DFT results

HSE06-D3(BJ)//r2SCAN+rVV10 with a ωB97M-V cluster correction run on (2×1)-reconstructed Si0.5Ge0.5(100) surface with each dimer atom terminated by one fluorine atom, etch step (*Ge)(*Si)SiF2 + HF(g) → (*Ge)SiF3 + *SiH (HF breaking the Si-Si back bond; once the site has reacted with 1 F2), at the Si that starts bonded to F at 1.59, F at 1.59, Si at 2.34 and Ge at 2.38 Å, whose 2.34 Å bond breaks, 1.22 nm² cell (remark: r2SCAN+rVV10 missed its lab check on barriers; one random arrangement of the alloy) finished: barrier height ΔE‡ above the adsorbed pre-reaction complex = 1.67 eV, TS energy relative to isolated reactants = 1.25 eV, activation energy of the reverse reaction = 2.54 eV
RPBE//r2SCAN+rVV10 run on α-cristobalite SiO2(101) with 4.9 single Si-OH groups per nm², reaction O-SiMe3* + SiH2Cl2 → O-SiH2Cl* + SiMe3Cl (inhibitor's displacement; following O-H* + SiMe3(NMe2) → O-SiMe3* + HNMe2; the grafted Si is bonded to one O of the surface), surface cell area 1.63 nm² (remark: not checked against measurements) finished: ΔE‡ (from the adsorbed state) = 2.73 eV, ETS relative to separated reactants = 2.95 eV, overall barrier height, largest energy difference between any state and a later, higher one, counting desorption = 2.95 eV
optB88-vdW//r2SCAN+rVV10 run on Si(100)-(2×1):H with one H per dimer atom, reaction Si-H* + Ru(PhEt)(Et-chd) → Si-Ru(Et-chd)(PhEt·H)* (Ru(PhEt)(Et-chd) = (1-ethyl-1,4-cyclohexadiene)(ethylbenzene)ruthenium), 1.18 nm² surface unit cell (remark: r2SCAN+rVV10 missed its lab check on barriers; a higher saddle may lie on the way; a lower path may exist; crowded by its periodic images) finished: barrier height measured from the adsorbed state = 1.15 eV, ETS relative to the separated reactants = 0.28 eV
HSE06-D3(BJ)//r2SCAN+rVV10 with a ωB97M-V cluster correction run on β-Si3N4(0001) with 6.0 OH and 6.0 NH per nm², etch step (*N)2(*NH)Si(OH) + H2O(g) → (*N)(*NH)Si(OH)2 + *NH (H2O breaking the Si-N back bond (to *N)), 1.50 nm² cell (remark: r2SCAN+rVV10 missed its lab check on barriers; the surface is metastable, as it has a lower form) finished: barrier height ΔE‡ above the adsorbed pre-reaction complex = 2.07 eV, TS energy relative to isolated reactants = 1.50 eV, activation energy of the reverse reaction = 0.94 eV
HSE06-D3(BJ)//r2SCAN+rVV10 run on otherwise hydrogen-covered 4H-SiC(0001), reaction NH3(g) → NH2* + H* (dissociative adsorption) at two neighbouring top atoms (bare Si and bare Si), surface cell area 0.98 nm² (remark: r2SCAN+rVV10 missed its lab check on barriers; a spin crossing wasn't calculated) finished: ΔE‡ (from the adsorbed state) = 0.13 eV, reverse reaction barrier = 2.02 eV
rev-vdW-DF2//r2SCAN+rVV10 run on non-crystalline Al2O3 with 7.2 surface OH groups per square nanometer, reaction O-H* + ZnEt2 → O-ZnEt* + C2H6 (ZnEt2 = diethylzinc), 1.11 nm² surface unit cell (remark: r2SCAN+rVV10 missed its lab check on barriers; one patch of a glass that a learned potential made; the slab has a lower form) finished: barrier height measured from the adsorbed state = 0.43 eV, ETS relative to the separated reactants = -0.42 eV